Calculated properties

Q: What does r²SCAN give for LiZnPS4 (I-4)?
A: The net magnetization is 0.00 μB per atom.

Task: estimate the r²SCAN result for AlBe2B4 (Immm, #71).
Answer: net magnetization 0.00 μB per atom